Computed values

ordered Ba0.5Ca0.5Hf0.5Ti0.5O3 in #82; LDA; density: 6.698 g/cm³; mean distance to the nearest neighbour: 2.088 Å; mean distance from Ti to its 6 nearest neighbours: 1.957 Å; mean distance from Hf to its 6 nearest neighbours: 2.056 Å
C2WZr(11-20) slab in #187, 9.3 Å thick film; LDA (remark: doubtful: it includes the strain energy of another functional's geometry); surface energy: 3.89 J/m2
Al2CNZr4 in #164, B substitutional on C, site fraction 1/4; GGA-PBEsol; lattice constant a: 3.278 Å; lattice constant c: 14.37 Å; mean distance from the doped site to its 6 nearest neighbours: 2.315 Å; change in volume per atom: 0.989 %
AgMg2(0 0 1) slab in #139, 20.2 Å thick film; PBE+D2 (remark: doubtful: the k-mesh, or the interpolation on it, may be too coarse); density of states within about 0.2 eV of the Fermi level: 0.283 states/eV per atom